DFT results

Calculations on the gas-phase dissociation AlMe(NMe3) → AlMe + NMe3 with r2SCAN-D4//ωB97X-D3(BJ) (remark: not checked against measurements) yield a bond dissociation energy at 0 K of 0.61 eV.